PBEsol run on CaAg₃Ga₃ (P2₁/m) finished: formation energy = -0.3 eV per atom
PBEsol run on LiBrF4 (I-4) finished: formation energy = -1.7 eV per atom
r2SCAN run on Fr₃Bi (Fm3̄m), tin replacing bismuth (Sn_Bi), 1-in-8 replacement finished: ΔE_sub = 1.7 eV
optB88-vdW run on MnCo₂Sn (Fm3̄m), silver replacing manganese (Ag_Mn), 12.5% Ag-doped finished: near-Fermi-level density of states (DOS, window half-width ≈ 0.4 eV) = 0.573 states/eV per atom, spin polarization P close to the Fermi level = 24.33 %, total spin magnetic moment of the cell = 35.27 Bohr magnetons, largest single-site spin moment (m_max) = 3.117 Bohr magnetons
r2SCAN0 run on V₂Si₂O₇ (C2/m), gallium replacing silicon (Ga_Si), 1-in-6 replacement finished: theoretical E_gap (HOMO-LUMO) = 1.335 eV, total spin magnetic moment of the cell = 11 Bohr magnetons, largest single-site spin moment (m_max) = 1.671 Bohr magnetons
DD-r2SCANH run on Cs₂PoI₆ (Fm3̄m), hafnium replacing polonium (Hf_Po), 1-in-4 replacement finished: theoretical largest E_g near the Fermi energy = 2.912 eV, theoretical E_gap (HOMO-LUMO) = 2.912 eV
HSE06 run on (112̄0)-oriented ordered NbW₀.₅Mo₀.₅C₂ surface (P3m1), 4.4 Å thick film (remark: doubtful: it includes the strain energy of another functional's geometry) finished: surface formation energy = 3.2 J/m^2
HSE06 run on Ca₃PbGe₂O₈ (C2) (remark: doubtful) finished: average electron effective mass = 1.60 m₀